crystal  space group  system  method  remark  energy of formation [eV]
LaZrPd6  P4/mmm  neutral missing Pd atom (VPd) (next to 8 Pd and 4 Zr), pure-element reservoirs, 32-atom supercell  OFR2  doubtful: it includes the strain energy of another functional's geometry  2.31